Compound; Space group; Case; Method; Result
tetragonal nickel rhodium arsenide (NiRhAs); P4/nmm; (111) facet; the study of adsorption in HSE06+D4 (starting from r2SCAN's structures); "HSE06-D4 Ead of H -0.89 eV; HSE06-D4 adsorption energy of CO -2.17 eV; ΔΔE_ads(H − CO) with the D4-corrected HSE06 hybrid functional 1.28 eV"
rhombohedral ZnInAsSe; R3m; (11-20) facet; the study of adsorption in HSE06+D4 (starting from r2SCAN+rVV10's structures); HSE06-D4 Ead of H 0.48 eV